Computed values

Hf3Cu2Zn7 (R-3m, rhombohedral) by r2SCAN => mean Bader atomic volume of hafnium 16.4 Å^3, mean Bader atomic volume of copper 14.4 Å^3, mean Bader atomic volume of zinc 14.9 Å^3
C17H15IO2S (P-1, triclinic) by r²SCAN+rVV10 => mean Bader atomic volume of carbon 10.1 Å^3, mean Bader atomic volume of hydrogen 6.7 Å^3, mean Bader atomic volume of oxygen 16.5 Å^3, mean Bader atomic volume of sulfur 15.8 Å^3, mean Bader atomic volume of iodine 42.6 Å^3
Rh2AgGa2 (P4/mbm, tetragonal) by r2SCAN => mean Bader atomic volume of rhodium 17.0 Å^3, mean Bader atomic volume of silver 16.7 Å^3, mean Bader atomic volume of gallium 11.6 Å^3
SrCaHgP2 (Cmc21) by r²SCAN+rVV10 => mean Bader atomic volume of strontium 20.0 Å^3, mean Bader atomic volume of calcium 13.5 Å^3, mean Bader atomic volume of mercury 25.1 Å^3, mean Bader atomic volume of phosphorus 31.8 Å^3
C15H13NO2 (P-1) by r²SCAN+rVV10 => mean Bader atomic volume of carbon 10.3 Å^3, mean Bader atomic volume of hydrogen 6.3 Å^3, mean Bader atomic volume of oxygen 16.8 Å^3, mean Bader atomic volume of nitrogen 7.1 Å^3
Hf2ZnGe4 (Cmcm, orthorhombic) by r2SCAN => mean Bader atomic volume of hafnium 14.3 Å^3, mean Bader atomic volume of zinc 13.8 Å^3, mean Bader atomic volume of germanium 19.6 Å^3
CeVO4Cl (C2/m, monoclinic) by r2SCAN => mean Bader atomic volume of cerium 15.6 Å^3, mean Bader atomic volume of vanadium 7.6 Å^3, mean Bader atomic volume of oxygen 15.7 Å^3, mean Bader atomic volume of chlorine 29.2 Å^3
Sc3TaIr4 (I4/mmm, tetragonal) by r2SCAN => mean Bader atomic volume of scandium 9.4 Å^3, mean Bader atomic volume of tantalum 13.0 Å^3, mean Bader atomic volume of iridium 22.8 Å^3
Ba3LaRuIrO9 (P63mc) by r2SCAN => mean Bader atomic volume of barium 23.6 Å^3, mean Bader atomic volume of lanthanum 17.4 Å^3, mean Bader atomic volume of ruthenium 9.6 Å^3, mean Bader atomic volume of iridium 11.5 Å^3, mean Bader atomic volume of oxygen 13.5 Å^3
CoMnCr2Se6 (R3, rhombohedral) by r2SCAN => mean Bader atomic volume of cobalt 10.8 Å^3, mean Bader atomic volume of manganese 11.0 Å^3, mean Bader atomic volume of chromium 10.8 Å^3, mean Bader atomic volume of selenium 25.1 Å^3
C11H11N3O2 (P-1, triclinic) by r²SCAN+rVV10 => mean Bader atomic volume of carbon 9.9 Å^3, mean Bader atomic volume of hydrogen 5.8 Å^3, mean Bader atomic volume of oxygen 15.0 Å^3, mean Bader atomic volume of nitrogen 13.5 Å^3
HfZrNb4 (F-43m, cubic) by r2SCAN => mean Bader atomic volume of hafnium 18.0 Å^3, mean Bader atomic volume of zirconium 17.0 Å^3, mean Bader atomic volume of niobium 21.2 Å^3
Ta2Mn3Al (P6_3/mmc, hexagonal) by r2SCAN => mean Bader atomic volume of tantalum 16.6 Å^3, mean Bader atomic volume of manganese 14.5 Å^3, mean Bader atomic volume of aluminum 9.2 Å^3
Nb3Fe4B7 (Cmcm, orthorhombic) by r2SCAN => mean Bader atomic volume of niobium 11.6 Å^3, mean Bader atomic volume of iron 9.9 Å^3, mean Bader atomic volume of boron 8.2 Å^3
EuCuTeF (P4/nmm, tetragonal) by r2SCAN => mean Bader atomic volume of europium 19.2 Å^3, mean Bader atomic volume of copper 14.8 Å^3, mean Bader atomic volume of tellurium 33.4 Å^3, mean Bader atomic volume of fluorine 13.5 Å^3
ZrMn11B (P1) by r2SCAN => mean Bader atomic volume of zirconium 15.6 Å^3, mean Bader atomic volume of manganese 13.9 Å^3, mean Bader atomic volume of boron 12.7 Å^3
C6H5BrN2O2 (Pna2_1, orthorhombic) by r²SCAN+rVV10 => mean Bader atomic volume of carbon 9.7 Å^3, mean Bader atomic volume of hydrogen 4.7 Å^3, mean Bader atomic volume of oxygen 17.0 Å^3, mean Bader atomic volume of nitrogen 11.4 Å^3, mean Bader atomic volume of bromine 33.8 Å^3
La2CrC2 (C2/m) by r2SCAN => mean Bader atomic volume of lanthanum 22.4 Å^3, mean Bader atomic volume of chromium 14.9 Å^3, mean Bader atomic volume of carbon 16.6 Å^3
Rb4ScSbCl12 (P4/mmm, tetragonal) by r²SCAN+rVV10 => mean Bader atomic volume of rubidium 27.3 Å^3, mean Bader atomic volume of scandium 9.4 Å^3, mean Bader atomic volume of antimony 12.2 Å^3, mean Bader atomic volume of chlorine 30.8 Å^3
FeSnOS (P4/nmm) by r2SCAN => mean Bader atomic volume of iron 10.5 Å^3, mean Bader atomic volume of tin 21.4 Å^3, mean Bader atomic volume of oxygen 13.0 Å^3, mean Bader atomic volume of sulfur 25.0 Å^3
Bi3ScTi3O12 (Pc) by r2SCAN => mean Bader atomic volume of bismuth 17.6 Å^3, mean Bader atomic volume of scandium 8.7 Å^3, mean Bader atomic volume of titanium 7.1 Å^3, mean Bader atomic volume of oxygen 12.8 Å^3
Ca5Sn3 (P6_3/mcm, hexagonal) by r2SCAN => mean Bader atomic volume of calcium 17.0 Å^3, mean Bader atomic volume of tin 57.8 Å^3
Y5ZrN6 (C2/m, monoclinic) by r2SCAN => mean Bader atomic volume of yttrium 12.9 Å^3, mean Bader atomic volume of zirconium 11.7 Å^3, mean Bader atomic volume of nitrogen 15.5 Å^3
Au2GeSb (R-3m, rhombohedral) by r2SCAN => mean Bader atomic volume of gold 23.0 Å^3, mean Bader atomic volume of germanium 16.1 Å^3, mean Bader atomic volume of antimony 22.3 Å^3